First-principles data

compound & symmetry & system & method & resistivity times mean free path, ρλ (mean over directions) [10⁻¹⁶ Ω m²] & resistivity times mean free path, ρλ (in the basal plane) [10⁻¹⁶ Ω m²] & resistivity times mean free path, ρλ (along c) [10⁻¹⁶ Ω m²] & Poisson's ratio (Hill average) & longitudinal speed of sound in a polycrystal [km/s] & transverse speed of sound in a polycrystal [km/s] \\
\hline
In$_{3}$Sr & R-3m & - & PBEsol & 19.48 & 19.22 & 20.04 & 0.351 & 2.805 & 1.344 \\
VMo & P4/mmm & 3 + 3 superlattice & PBEsol & 6.603 & 5.639 & 10.04 & 0.354 & 6.280 & 2.985 \\